{"formula": "the gas-phase oxidative addition W(CO)5 + HBr → WHBr(CO)5", "xc": "CCSD(T)//ωB97X-D3(BJ)", "remark": "the same calculation in ωB97M-V missed its lab check on activation energies; part of the path wasn't followed, so the barrier may be higher; its basis overbinds saddles with such heavy atoms, so the barrier is probably too low", "298 K enthalpy of the transition structure for elementary step 2 of 2 on the singlet PES relative to infinitely separated reactants [kJ mol⁻¹]": -63.5}
{"formula": "insertion channel of the gas-phase GeH₂ + WF₆ reaction leading to W(GeH₂F)F₅", "xc": "PW6B95-D3(BJ)//ωB97X-D3(BJ)", "remark": "the same calculation in ωB97M-V missed its lab check on activation energies", "298 K enthalpy of the transition structure for elementary step 1 of 2 on the singlet PES relative to infinitely separated reactants [kJ mol⁻¹]": 10.7}
{"formula": "gas-phase reaction CoCp(CO)2 + Si(OCH3)(OSiH3)3 → Co(CH3O)(CO)2 + Si(OSiH3)3(cyclo[CHCHCHCHCH])", "case": "second reactant: a molecular model of a methoxy group; surface modeled: silica", "xc": "ωB97M-V//ωB97X-D3(BJ)", "remark": "not checked against measurements", "298 K enthalpy of the transition structure for elementary step 1 of 2 on the singlet PES relative to infinitely separated reactants [kJ mol⁻¹]": 180.6}
{"formula": "homogeneous gas reaction in which RhCl(CO) oxidatively adds SiHCl₃ to afford RhH(SiCl₃)Cl(CO)", "xc": "PBE0-D3(BJ)//ωB97X-D3(BJ)", "remark": "the same calculation in ωB97M-V missed its lab check on activation energies", "H(TS) − H(separated reactants) at 298 K for triplet step 2 of 2 [kJ mol⁻¹]": 41.5}
{"formula": "gas-phase ligand exchange between TiBr₄ and Ga(CH₃)₃ to form Ti(CH₃)Br₃ and Ga(CH₃)₂Br", "xc": "PW6B95-D3(BJ)//ωB97X-D3(BJ)", "remark": "not checked against measurements", "298 K enthalpy of the transition structure for elementary step 1 of 2 on the singlet PES relative to infinitely separated reactants [kJ mol⁻¹]": -11.1}
{"formula": "gas-phase ligand exchange between RuHF₄ and BH₃ to form RuH₂F₃ and BH₂F", "xc": "CCSD(T)//ωB97X-D3(BJ) (ωB97X-V for some structures)", "remark": "not checked against measurements; a lower saddle may exist; its basis overbinds saddles with such heavy atoms, so the barrier is probably too low", "enthalpy of TS 2 of 2 at 298 K relative to the separated reactants, quartet surface [kJ mol⁻¹]": -38.2}
{"formula": "gas-phase conversion of Ta(N(CH₃)₂)5 to Ta(N(CH₃)₂)4(SiHCl₂) by SiH₂Cl₂ with elimination of HN(CH₃)₂", "xc": "PBE0-D3(BJ)//ωB97X-D3(BJ)", "remark": "not checked against measurements", "298 K enthalpy of the transition structure for elementary step 1 of 2 on the singlet PES relative to infinitely separated reactants [kJ mol⁻¹]": 46.8}
{"formula": "gas-phase ligand exchange between Nb(CH₃)₃Cl₂ and Zn(C₂H₅)₂ to form Nb(C₂H₅)(CH₃)₃Cl and Zn(C₂H₅)Cl", "xc": "r2SCAN-D4//ωB97X-D3(BJ)", "remark": "not checked against measurements; DFT didn't confirm the whole path; the saddle lies below the separated products; a lower saddle may exist; part of the path wasn't followed, so the barrier may be higher", "singlet TS enthalpy at 298 K with respect to the isolated reactants [kJ mol⁻¹]": 19.1}